Calculations on Li migration by the vacancy mechanism in Ni2Al3 [P-3m1] (on Ni's site, paired with a vacancy of Ni) with r2SCAN yield a lithium Bader net charge in the minimum-energy state of 0.80 e, a magnetic moment of the lithium atom in the minimum-energy configuration of 0 μ_B, a ΔV_rel (ground state) of 2.2 Å3, a d_min(Li-Al) in the lowest-energy configuration of 2.42 Å and a d_min(Li-Ni) in the lowest-energy configuration of 2.67 Å.